CoGa4Al in #140; HISS+SOC; density of states within about 0.4 eV of the Fermi level 0.289 states/eV per atom
SrRhGa3 in #107, neutral point defect V(Ga) (5-fold site), 25-atom supercell; r2SCAN+D3(BJ)-ATM; density of states within about 0.4 eV of the Fermi level 0.498 states/eV per atom
Nb2C in #164, point defect Si(C), 1-in-9 replacement; HSE06; density of states within about 0.4 eV of the Fermi level 0.345 states/eV per atom
Ba2GaTe4 in #11, neutral point defect V(Te) (site 3 of 3), 28-atom supercell; HSE06 (remark: doubtful); density of states within about 0.4 eV of the Fermi level 0.002 states/eV per atom
Ba4BiTeO in #63, neutral point defect V(Te), 28-atom supercell; PBEsol (remark: doubtful: it relaxed to a cell whose proportions differ from the given one's by over 8%); density of states within about 0.4 eV of the Fermi level 0.723 states/eV per atom
Ca2IrPt3Si4 in C222; LDA; density of states within about 0.4 eV of the Fermi level 0.365 states/eV per atom
TiIrCoAl in #216, point defect Fe(Ir), 1-in-8 replacement; r2SCAN; density of states within about 0.4 eV of the Fermi level 0.297 states/eV per atom; net spin moment of the cell 7 μB; largest spin moment on one atom 1.223 μB
Zr4GaN2S in #187; PBEsol; density of states within about 0.4 eV of the Fermi level 0.395 states/eV per atom
Ti3Ni4Ge2Sn2 in Immm; vdW-DF-cx; density of states within about 0.4 eV of the Fermi level 0.731 states/eV per atom
MgRh2Al in #123, neutral point defect Rh(Mg), 32-atom supercell; HSE06; density of states within about 0.4 eV of the Fermi level 0.277 states/eV per atom
Hf6Zr2Mn in #189, neutral point defect Hf(Zr), 27-atom supercell; PBEsol; density of states within about 0.4 eV of the Fermi level 1.133 states/eV per atom
ZrRhSn in #190, point defect Pb(Sn), 1-in-12 replacement; HSE06; density of states within about 0.4 eV of the Fermi level 0.271 states/eV per atom